Calculated properties

| Compound | Space group | System | Theory | Remark | Result |
|---|---|---|---|---|---|
| rhombohedral PbSiCTe | R3m, no. 160 | nanosheet, layer count 1 | HSE06@PBE | doubtful | conduction band minimum below the vacuum level 3.60 eV |
| trigonal Zn6S4SeTe | P3m1, no. 156 | - | GGA-PBE | - | theoretical max. energy gap near EF 0.289 eV; theoretical occupied-unoccupied gap 0.289 eV |
| hexagonal SnLiSr | P6_3/mmc, no. 194 | - | SevenNet-l3i5 (machine-learned potential) | - | atomic volume 28.8 Å^3/atom |
| cubic Sn4Cu3O12 | Im-3, no. 204 | germanium atom occupying a tin lattice site, with 12.5% germanium | r²SCAN | - | a 7.545 Å; average distance from the dopant site to its 6 nearest neighbors 1.931 Å; atomic volume change ΔΩ/Ω0 -2.136 % |